Computed values

Task: estimate the r2SCAN shifted to the HSE06 gap result for trigonal CsRbPtF$_6$ in #163.
Answer: onset of direct absorption at 1 per μm 5.16 eV, calculated onset above band gap 0.08 eV, onset of direct absorption at 10 per μm 7.60 eV, direct absorption at 589 nm 0.00 per μm and efficiency of an ideal solar cell 0.5 μm thick by direct absorption 0.0 %

Task: estimate the DFT-r2SCAN result for orthorhombic Ag$_{14}$AuZn in #38.
Answer: energy of formation -0.02 eV/atom

Task: estimate the DFT-r2SCAN result for cubic Zr$_4$Pd$_2$N in #227.
Answer: absorption of a small sphere in water (400 to 700 nm) 15 μm²/μm³ and absorption of a small sphere in water (700 to 1350 nm) 5.5 μm²/μm³

Task: estimate the r2SCAN+rVV10 shifted to the HSE06 gap result for trigonal Hg$_3$ZrS$_2$Cl$_6$ in #164.
Answer: refractive index at long wavelengths 2.08, electronic permittivity 4.31, refractive index at 589 nm 2.16, birefringence at long wavelengths 0.067, birefringence at 589 nm 0.075 and Abbe number 18

Task: estimate the DFT-r2SCAN result for V3Cr in R-3m.
Answer: mean Bader basin volume (V) 12.5 Å³ and mean Bader basin volume (Cr) 14.7 Å³

Q: What does DFT-r2SCAN give for monoclinic Ba$_2$MgSn$_3$ in #8 (remark: metallic, and in good metals electrons carry most of the heat)?
A: The bulk over shear modulus is 1.44, the longitudinal sound speed is 3.44 km/s, the transverse sound speed is 2.07 km/s, the mean sound speed is 2.29 km/s, the Debye temperature is 207 K and the minimum lattice thermal conductivity is 0.39 W/(m K).

Task: estimate the r2SCAN+rVV10 result for monoclinic RbCaZnBr$_5$ in #15.
Answer: distance to the next valence band 0.02 eV

Q: What does r2SCAN+rVV10 give for Ba2SiS4 in P21/c?
A: The nearest neighbours (Si–S) is 2.12 Å and the nearest neighbours (Ba–S) is 3.07 Å.

Q: What does r2SCAN+rVV10 give for BiAs2S4 in P1?
A: The elastic constant (C45) is -4.3 GPa, the elastic constant (C46) is 3.3 GPa and the elastic constant (C56) is -5.0 GPa.

Task: estimate the DFT-r2SCAN result for orthorhombic Pd$_2$Pt$_5$Al in #55.
Answer: width of hyperbolic range 0.00 eV and mean interband ε2 from 800 to 2500 nm 75

Task: estimate the r2SCAN+rVV10 result for K8PbTe6 in I-42m.
Answer: permittivity at 633 nm (ε1) 5.3 and permittivity at 633 nm (ε2) 0.20

Task: estimate the r2SCAN+U result for LiVO(PO4) in Pnma.
Answer: Curie Weiss temperature -7.1 K

Task: estimate the r2SCAN+rVV10 result for rhombohedral SrCaCuAl in #160.
Answer: states at the Fermi level per eV per atom of its element (Sr 4d) 0.70, states at the Fermi level per eV per atom of its element (Ca 3d) 0.44, states at the Fermi level per eV per atom of its element (Cu 3d) 0.11 and states at the Fermi level per eV per atom of its element (Al 3p) 1.08

Task: estimate the r2SCAN+U result for rhombohedral HgIn$_2$NpI$_6$ in #146.
Answer: volume 48.9 Å³/atom

Q: What does DFT-r2SCAN give for tetragonal TiNbC$_2$ in #123?
A: The field gradient Vzz (Ti) is -0.20 ×10²¹ V/m², the field gradient's asymmetry (Ti) is 0.00, the quadrupole coupling size (Ti) is 1.20 MHz, the highest NQR line (Ti) is 0.257 MHz, the field gradient Vzz (Nb) is -1.18 ×10²¹ V/m² and the field gradient's asymmetry (Nb) is 0.00.

Q: What does DFT-r2SCAN give for trigonal LaMgPt$_2$Si$_2$ in #164?
A: The interband ε2 (0.5 eV) is 34, the interband ε2 (0.75 eV) is 32, the interband ε2 (1 eV) is 20, the interband ε2 (1.25 eV) is 15, the interband ε2 (1.5 eV) is 12 and the interband ε2 (2 eV) is 9.9.

Q: What does DFT-r2SCAN give for orthorhombic ScPtZn in #63?
A: The mean Bader charge (Sc) is 1.66 e, the mean Bader charge (Pt) is -1.78 e and the mean Bader charge (Zn) is 0.12 e.

Task: estimate the r2SCAN+U+rVV10 result for monoclinic NaHgMnCl$_5$ in #15.
Answer: mean electron mass 0.64 m_e

Task: estimate the DFT-r2SCAN result for rhombohedral RbYO$_2$ in #166.
Answer: gap slope with pressure 8.4 meV/GPa, calculated gap slope with log volume -0.73 eV, calculated least direct gap slope with log volume -0.31 eV and hydrostatic bulk modulus 86.8 GPa

Task: estimate the r2SCAN+U result for RbCr(C2O4)2·2H2O in C2/m.
Answer: calculated band gap 3.59 eV

Task: estimate the DFT-r2SCAN result for SrPdO(PO4) in C2/c.
Answer: interband ε2 (0.5 eV) 5.9, interband ε2 (0.75 eV) 4.3, interband ε2 (1 eV) 1.8, interband ε2 (1.25 eV) 0.77, interband ε2 (1.5 eV) 1.1 and interband ε2 (2 eV) 0.59

Q: What does DFT-r2SCAN give for orthorhombic Sc$_4$TeSe$_3$ in #47?
A: The daylight through a 10 nm film is 77 %, the width of hyperbolic range is 0.00 eV and the mean interband ε2 from 800 to 2500 nm is 11.

Task: estimate the DFT-r2SCAN result for tetragonal Ti$_4$NiRh in #123 (remark: metallic, and in good metals electrons carry most of the heat).
Answer: bulk over shear modulus 2.17, longitudinal sound speed 6.31 km/s, transverse sound speed 3.37 km/s, mean sound speed 3.77 km/s, Debye temperature 456 K and minimum lattice thermal conductivity 1.2 W/(m K)

Task: estimate the r2SCAN+rVV10 shifted to the HSE06 gap result for TlZnPuS3 in Cmcm.
Answer: refractive index at 589 nm (along a) 2.62, refractive index at 589 nm (along b) 2.39 and refractive index at 589 nm (along c) 2.48